DFT results

With vdW-DF, we obtain for CdSiO3 in C2/m (remark: doubtful: it includes the strain energy of another functional's geometry) an E$_{form}$ of -2.01 eV per atom. Experiment gives CdSiO3 (phase not stated) a formation enthalpy of -1189 kJ/mol (298 K). Calculations on VNbO$_{4}$ in Cmmm with PBEsol yield an E$_{form}$ of -2.54 eV per atom. With SevenNet-l3i5 (machine-learned potential), we obtain for SrPbHf2O6 in P4/mmm an E$_{form}$ of -2.95 eV per atom. With MACE-MPA-0 (machine-learned potential), we obtain for PtNiSi2 in Pm an E$_{form}$ of -0.59 eV per atom. Calculations on CaCdFe$_{5}$Zn$_{5}$ in P3m1 with MACE-MPA-0 (machine-learned potential) yield an E$_{form}$ of 0.09 eV per atom. With PBE, we obtain for ordered Nb$_{0.5}$Ta$_{0.5}$ in Cmmm (remark: doubtful: it includes the strain energy of another functional's geometry) an E$_{form}$ of 0.01 eV per atom. Calculations on ScY$_{2}$AlO$_{6}$ in R3 with r²SCAN (remark: doubtful: it includes the strain energy of another functional's geometry) yield an E$_{form}$ of -3.67 eV per atom. Calculations on an isolated sheet of BiSb$_{3}$Te$_{6}$ with r²SCAN (remark: doubtful: it includes the strain energy of another functional's geometry) yield an E$_{form}$ of -0.15 eV per atom. Calculations on Ga2NAs in P3m1 with MACE-MPA-0+D3(BJ) (machine-learned potential) yield an E$_{form}$ of -0.18 eV per atom. With PBE+U, we obtain for K$_{2}$CoC$_{2}$O$_{6}$ in Fdd2 an E$_{form}$ of -1.92 eV per atom. Calculations on BaHgOSe in Pm with PBE yield an E$_{form}$ of -1.28 eV per atom. Calculations on Pb4SSeTe2 in P3m1, #156 with PBEsol (remark: doubtful: it includes the strain energy of another functional's geometry) yield an E$_{form}$ of -0.27 eV per atom. Calculations on orthorhombic zinc germanium nitride with MACE-MPA-0 (machine-learned potential) yield an E$_{form}$ of -0.25 eV per atom. Calculations on Hf2TaNbC4 in C2/m with PBEsol yield an E$_{form}$ of -0.88 eV per atom. Calculations on Hg$_{4}$S$_{2}$SeTe in R3m with PBE yield an E$_{form}$ of -0.13 eV per atom. Calculations on Zr$_{2}$Ti$_{2}$Hf$_{3}$Si$_{5}$ in C2 with RPBE (remark: doubtful: it includes the strain energy of another functional's geometry) yield an E$_{form}$ of -0.38 eV per atom. With PET-OMat-S+D3(BJ) (machine-learned potential), we obtain for In$_{3}$Sb$_{3}$SeTe$_{8}$ in Cm an E$_{form}$ of -0.22 eV per atom. With PBE+U, we obtain for K$_{3}$Ni$_{2}$Nb$_{3}$O$_{12}$ in P31m an E$_{form}$ of -2.21 eV per atom. Calculations on CdHg$_{3}$S$_{3}$Se in Amm2 with LDA yield an E$_{form}$ of -0.34 eV per atom. Calculations on Ge$_{6}$SSe$_{3}$Te$_{2}$ in C2/m with LDA (remark: doubtful: it includes the strain energy of another functional's geometry) yield an E$_{form}$ of -0.17 eV per atom. Calculations on ordered Ge$_{0.25}$Sn$_{0.75}$O$_{2}$ in P3 with PBE (remark: doubtful: it includes the strain energy of another functional's geometry) yield an E$_{form}$ of -1.33 eV per atom. With r²SCAN+rVV10, we obtain for Li$_{4}$CuCoO$_{4}$ in P2/m (remark: doubtful: it includes the strain energy of another functional's geometry) an E$_{form}$ of -1.59 eV per atom. With LDA, we obtain for PbGeO2 in Cm (remark: doubtful: it includes the strain energy of another functional's geometry) an E$_{form}$ of -1.25 eV per atom. Calculations on Tl$_{2}$SnSe$_{3}$ in P$\bar{1}$ with PBE (remark: doubtful: it includes the strain energy of another functional's geometry) yield an E$_{form}$ of -0.36 eV per atom.